DFT results

Ta4Nb5 [P-3m1, no. 164], Hf-for-Ta substitution (next to 8 Nb), 1-in-16 replacement by r²SCAN → lattice parameter along the a axis 4.689 angstrom, c-axis lattice parameter 8.560 angstrom, mean dopant–neighbour distance over the 8 closest atoms 2.915 angstrom, relative change in mean atomic volume 0.531 %
ordered In0.8Al0.2N [Cm, no. 8] by r²SCAN → lattice parameter along the a axis 11.42 angstrom, lattice parameter b 3.429 angstrom, c-axis lattice parameter 8.450 angstrom
La6In2CO [Fm-3m, no. 225], B-for-C substitution, 1-in-4 replacement by r²SCAN → lattice parameter along the a axis 10.38 angstrom, mean dopant–neighbour distance over the 6 closest atoms 2.627 angstrom, relative change in mean atomic volume 1.126 %
PtSSe [Cm, no. 8] by r²SCAN+D3(BJ) → lattice parameter along the a axis 12.27 angstrom, lattice parameter b 3.631 angstrom, c-axis lattice parameter 8.231 angstrom, density 8.430 g/cm3, mean nearest-neighbour (NN) spacing 2.424 angstrom, interaxial angle β in the conventional cell 99.52 degrees